DFT (r2SCAN) predicts that Zn4TeS3 (Pm) has an electron effective mass of 0.21 m0.